Computed values

## aluminium nitride (AlN), (Si_Al–Hf_Al) defect complex, defect charge 0, C1 point symmetry
RPBE at r2SCAN's lattice results
mean Si–N distance (defect Si to 3 N neighbours): 1.833 angstrom